First-principles data

RuCoNiSi6 (#44), at 8 GPa | GGA-PBEsol | d_max from Ni to its first coordination shell 2.316 Å | change in cell volume -3.889 %
PdNi3Ge4 (#6), -1.6% uniaxial strain along [100] | GGA-PBE | d_max from Ni to its first coordination shell 2.909 Å | average transverse strain 0.595 %
CoNi2Si6 (#71), -0.8% biaxial strain in the (001) plane | DFT-LDA | d_max from Ni to its first coordination shell 2.314 Å | lattice strain Δd/d0 of the (001) planes 0.614 %
MnCoPdNi (#25) | GGA-PBEsol | d_max from Ni to its first coordination shell 2.674 Å
FePtPdNi (#65), -0.75% biaxial strain in the (001) plane | GGA-PBE | d_max from Ni to its first coordination shell 2.793 Å | lattice strain Δd/d0 of the (001) planes 0.666 %
Pd2Ni6Ge7Si (Pm), -0.5% biaxial strain in the (001) plane | r²SCAN | d_max from Ni to its first coordination shell 2.884 Å | lattice strain Δd/d0 of the (001) planes 0.548 %
Ni3Ag3Al2 (Pmm2), +1% biaxial strain in the (001) plane | GGA-PBE | d_max from Ni to its first coordination shell 2.991 Å | lattice strain Δd/d0 of the (001) planes -1.173 %
Ni2GeSi (#26), -1.5% biaxial strain in the (001) plane | DFT-LDA | d_max from Ni to its first coordination shell 2.717 Å | lattice strain Δd/d0 of the (001) planes 1.871 %
PtNiSi2 (#31) | GGA-PBE | d_max from Ni to its first coordination shell 2.836 Å
Ag5NiSn2 (Pm), +3.6% biaxial strain in the (100) plane | GGA-PBEsol | d_max from Ni to its first coordination shell 3.342 Å | lattice strain Δd/d0 of the (100) planes -3.640 %
CoNiSi2 (P21), -1% uniaxial strain along [100] | GGA-PBEsol | d_max from Ni to its first coordination shell 2.740 Å | average transverse strain 0.327 %